Simulation summary

1. cubic niobium iron antimonide (space group #216): r2SCAN+rVV10 isotropic shear modulus 91.2 GPa, isotropic Young's modulus 235 GPa, isotropic Poisson's ratio 0.287, elastic constant C11 351 GPa, elastic constant C12 100 GPa, elastic constant C13 100 GPa